crystal & symmetry & system & functional & remark & result \\
\hline
wurtzite aluminum nitride & P6$_{3}$mc & nearest-neighbor B$_\text{Al}$–Y$_\text{Al}$ pair, charge -1, spin 1/2, about Cs symmetry, nucleus: N with 4 Al at 1.85 to 1.89 Å, 2.98 Å from the atom with the most spin & DFT-HSE06 & - & ¹⁴N Fermi contact hyperfine constant 20.1 MHz; ¹⁴N anisotropic hyperfine constant b (A∥ = a + 2b) 1.87 MHz; ¹⁴N nuclear quadrupole coupling constant -0.28 MHz; EFG asymmetry (V$_{xx}$ − V$_{yy}$)/V$_{zz}$ 0.74; net unpaired spin inside the atomic Voronoi polyhedron 0.047 electrons; s-orbital spin population in the atom's PAW sphere 0.007 electrons \\
hexagonal gallium nitride & - & nearest-neighbor F$_\text{N}$–Mn$_\text{Ga}$ pair, charge +1, spin 5/2, about Cs symmetry, nucleus: N with 3 Ga at 1.90 to 1.92 Å and 1 Mn at 2.03 Å, 2.03 Å from the atom with the most spin & r2SCAN on HSE06 geometries & in a test radical the isotropic part was over 25% off the all-electron value & ¹⁴N Fermi contact hyperfine constant 1.74 MHz; ¹⁴N anisotropic hyperfine constant b (A∥ = a + 2b) 0.33 MHz \\
h-boron nitride & P6$_{3}$/mmc & nearest-neighbor Mg$_\text{B}$–O$_\text{N}$ pair, at the measured lattice, charge -1, spin 1/2, about Cs symmetry, nucleus: N with 3 B at 1.44 to 1.51 Å and 1 Mg at 2.29 Å, 1.51 Å from the atom with the most spin & r2SCAN on HSE06 geometries & in a test radical the isotropic part was over 25% off the all-electron value & ¹⁴N Fermi contact hyperfine constant 21.0 MHz; ¹⁴N anisotropic hyperfine constant b (A∥ = a + 2b) 2.02 MHz \\